Simulation summary

Hafnium-site lutetium adjacent to hafnium-site aluminum in monoclinic HfO2 (charge -1, spin 1/2, about C1 symmetry, nucleus: Hf with 7 O at 2.03 to 2.28 Å, 3.72 Å from the atom with the most spin) was studied in HSE06 hybrid DFT (remark: this charge is never the stable one; the isotropic part lacks core polarization), where its hafnium-177 hyperfine interaction tensor eigenvalue closest to zero equals -1.74 MHz, its principal component of A(¹⁷⁷Hf) with the second-largest magnitude equals -4.66 MHz and its ¹⁷⁷Hf principal hyperfine coupling constant (largest in magnitude) equals -5.04 MHz.